Simulation summary

Within PET-OMAD-S (machine-learned potential), Mo2W in No. 12 ((001)-plane biaxial strain: +2%) is found to have an energy relative to the unstrained cell of 14.67 meV/atom and a mean in-plane stress, positive in tension of 7.399 GPa.

Pb2SSe in R-3m (+3% biaxial strain in the (0001) plane) was studied in DFT-PBEsol, where its strain normal to the (0001) plane equals -3.322 %.

When Mg0.5Zn0.5O (alloy) is measured, the band gap is 4.5 eV (film, metastable solid solution). Within HSE06@PBE, ZnMgO2 in No. 31 ((001)-plane biaxial strain: -1%) is found to have a calculated band gap of 3.5 eV.

CoRu7 in No. 123 was studied in MACE-MPA-0 (machine-learned potential) (remark: without LO-TO splitting), where its top optical phonon equals 177 cm⁻¹.

ZnCdO2 in No. 115 (uniaxially strained by +1.5% along [100]) was studied in DFT-PBEsol, where its lattice constant c equals 4.838 Å, its density equals 6.248 g/cm³, its mean distance to the nearest neighbour equals 2.038 Å, its shortest distance from Cd to its first shell of neighbours equals 2.189 Å, its longest distance from Cd to its first shell of neighbours equals 2.191 Å and its mean transverse strain equals -0.571 %.

SiSn in No. 166 was studied in PBE+D3, where its volume equals 28 Å³ per atom.

Zn3Hg2CdO6 in No. 8 ((100) in-plane biaxial strain of +3%, no out-of-plane cell relaxation) was studied in DFT-PBEsol, where its energy relative to the unstrained cell equals 15.59 meV/atom and its mean in-plane stress, positive in tension equals 5.840 GPa.

Ga2In2PAs3 in No. 6 was studied in GW (G0W0 from PBE), where its calculated smallest direct gap equals 0.753 eV.

Within DFT-PBEsol, cubic CdRbF3 in No. 221 is found to have a volume of 17 Å³ per atom.

CuPt-ordered InGaAs2 in R3m (+1% biaxial strain in the (0001) plane, other dimensions held) was studied in PET-OMAD-S (machine-learned potential), where its energy relative to the unstrained cell equals 2.109 meV/atom and its mean in-plane stress, positive in tension equals 1.312 GPa.

TiPbBa2O6 in No. 225 was studied in DFT-PBE, where its calculated smallest direct gap equals 1.339 eV.

Within DFT-PBE, YSc2AlN4 in I-4m2 (-0.75% uniaxial strain along [100]) is found to have a volume of 12 Å³ per atom.